First-principles data

When hexagonal DyLaRu₆BC₃ [P6̄m2] is calculated with r²SCAN+D3(BJ)-ATM (remark: doubtful: the cell isn't fully relaxed), the net magnetic moment is 0.46 μB/atom.

When hexagonal CsVBr₃ [P6₃/mmc] is calculated with HSE06 (remark: not the ground state), the net magnetic moment is 0.60 μB/atom.

We ran PBE on a (110)-oriented film of FeSbO₄ (film thickness ~7 Å, plane indexed on the ordered lattice) (remark: doubtful) and found that its net magnetic moment is 0.39 μB/atom.

We ran rVV10 on a free-standing 2D crystal of orthorhombic H₂CrO₂ [Cmc2₁] (1L) (remark: not the ground state) and found that its net magnetic moment is 0.80 μB/atom.

When the (112̄0) facet of rhombohedral NiFe [R3̄m] (film thickness 4.9 Å) is calculated with PBE, the net magnetic moment is 1.75 μB/atom.

When Co2CuAg [Pmm2] is calculated with LDA, the net magnetic moment is 0.79 μB/atom.

We ran r2SCAN on the (11-20) surface of CoPdNi [P3m1] (3.9 Å film) and found that its net magnetic moment is 1.10 μB/atom.

When the (101̄0) facet of L11 NiCu (film thickness 5.7 Å) is calculated with r2SCAN (remark: doubtful), the net magnetic moment is 0.29 μB/atom.

We ran PBE on cubic Co₃Cu [Pm3̄m] and found that its net magnetic moment is 1.29 μB/atom.

We ran PBE on the (101̄0) facet of rhombohedral FePd [R3̄m] (film thickness 3.9 Å) and found that its net magnetic moment is 1.72 μB/atom.

We ran PBE on the (110) facet of tetragonal CoNiAl₂ [P4/mmm] (film thickness 10.2 Å) and found that its net magnetic moment is 0.06 μB/atom.

We ran revPBE on a (110)-oriented film of TiN (thickness ≈ 9 Å, Ta substituted for the outermost Ti) and found that its net magnetic moment is 0.06 μB/atom.

When a (110)-oriented film of FeCo (thickness ≈ 8 Å, Al substituted for the outermost Co) is calculated with PBE, the net magnetic moment is 1.54 μB/atom.

When rhombohedral LiFe₆Ge₄ [R3̄m] is calculated with r2SCAN (remark: not the ground state), the net magnetic moment is 1.22 μB/atom.

When the (100) facet of orthorhombic Ni₃Fe [Pmmn] (film thickness 6.0 Å) is calculated with PBEsol, the net magnetic moment is 1.19 μB/atom.

We ran PBEsol on a (100)-oriented film of VO₂ (thickness ≈ 9 Å, Se substituted for the outermost O) and found that its net magnetic moment is 0.35 μB/atom.

When fcc Co is calculated with r2SCAN, the net magnetic moment is 1.81 μB/atom. In the lab, it shows a saturation moment per atom of 1.75 μB (fcc).

When a free-standing 2D crystal of monoclinic SnNbVS₆ [Cm] (2-layer) is calculated with PBE+D3(BJ), the net magnetic moment is 0.12 μB/atom.

When a free-standing 2D crystal of 1T-CrTe₂ [P3̄m1] (1L) is calculated with r²SCAN+rVV10, the net magnetic moment is 0.85 μB/atom.

We ran r²SCAN+rVV10 on monoclinic CdMnCl₄ [P2/m] and found that its net magnetic moment is 0.83 μB/atom.

When the (111) surface of L12 Fe3Ni [Pm-3m] (8.1 Å film) is calculated with PBE, the net magnetic moment is 2.10 μB/atom.

When orthorhombic Na₂NiAlF₇ [Imma] is calculated with r2SCAN, the net magnetic moment is 0.18 μB/atom. In the lab, Na2NiAlF7 (Imma) shows a saturation moment per atom of 0.00755 μB (spontaneous moment, extrapolated to 0 K, magnetisation).

When orthorhombic Ir₂Co₃ [Immm] is calculated with BLYP, the net magnetic moment is 0.94 μB/atom.

We ran PBE on B2 FeAl and found that its net magnetic moment is 0.36 μB/atom.